Simulation summary

Compound & Space group & System & Method & Result \\
\hline
half-Heusler MnCoSb & F-43m & - & DFT (PBE) & mean atomic volume 16.4 Å3/atom \\
CuCrO(AsO$_4$) & C2/c & - & r2SCAN meta-GGA & net magnetic moment μ 0.25 Bohr magnetons per atom \\
WI2Cl4 & Cm & - & HSEsol & calculated E$_g$^dir 1.27 eV; density 4.32 g/cc; energy above the convex hull of competing phases 83 meV/atom \\
MnNb$_3$O$_6$ & Immm & - & r2SCAN meta-GGA & formation enthalpy -2.52 eV per atom \\
RuBe$_2$ & P6$_3$/mmc & - & r2SCAN meta-GGA & mean atomic volume 9.5 Å3/atom \\
KPbCl$_5$ & I4mm & - & r2SCAN meta-GGA & density 1.72 g/cc; energy above the convex hull of competing phases 165 meV/atom; crystal binding energy relative to isolated atoms 2.59 eV per atom \\
LiAcTeF2 & R-3m & - & DD-RSH-CAM with spin-orbit coupling & calculated energy band gap 4.29 eV \\
BaSn(BO3)2 & R-3c & - & HSE06 hybrid DFT & calculated E$_g$^dir 6.01 eV \\
AgCoCl3 & R-3c & - & HSE06 hybrid DFT & calculated E$_g$^dir 3.81 eV \\
Cs2PtAu2(CN)4 & C2/m & - & r²SCANh & mean atomic volume 24.0 Å3/atom \\
PbBiTe$_2$Br & P6$_3$mc & start: r²SCAN & G₀W₀@r²SCAN & smallest vertical quasi-particle gap at the G₀W₀ level with an r²SCAN reference 1.87 eV; G₀W₀/r²SCAN gap difference E$_g$(direct) − E$_g$(fundamental) 0.00 eV \\
BaLaScO4 & P4/nmm & - & DFT (PBE) & formation enthalpy -3.25 eV per atom \\